Q: What does WC give for a thallous fluoride(010) slab (Pmmn) (8.9 Å slab)?
A: The theoretical Eg (direct) is 3.796 eV.